Simulation summary

Crystal & Symmetry & System & Functional & Remark & Formation energy relative to that of Pd's most stable site (extreme Co-rich limit, where a native defect costs no energy) [eV] & Formation energy relative to that of Pd's most stable site (extreme Si-rich limit, where a native defect costs no energy) [eV] & Formation energy relative to that of Pd's most stable site (chemical potentials midway between their two extremes) [eV] \\
\hline
CoSi & P213 & Pd_{Co} defect & RPBE & not checked against measurements & 0.47 & 0.00 & 0.00 \\